When CaPtSn (P2_13) is calculated with PET-OMat-S (machine-learned potential), the cell volume per atom is 27 Å^3/atom.
When Ge3Se4 (Pbam) is calculated with MACE-MPA-0 (machine-learned potential), the cell volume per atom is 26 Å^3/atom.
We ran DFT-r2SCAN on CuAgAl2Te4 (P1) (+1% biaxial strain parallel to (001)) and found that its cell volume per atom is 30 Å^3/atom.
We ran DFT-r2SCAN on Ga5Sb3As2 (C2) and found that its cell volume per atom is 26 Å^3/atom.
When Mo2ZnO4 (Fd-3m) is calculated with PET-MAD-S 1.6 (machine-learned potential), the cell volume per atom is 11 Å^3/atom.
We ran PET-OMat-S (machine-learned potential) on CaCo2Ge2 (I4/mmm) and found that its cell volume per atom is 16 Å^3/atom.
We ran EAM (force field) on CoPt3Al12 (P4/mmm) (-0.75% biaxial strain parallel to (001)) and found that its cell volume per atom is 15 Å^3/atom.
We ran DFT-r2SCAN on In2Al5P3As4 (R3m) and found that its cell volume per atom is 23 Å^3/atom.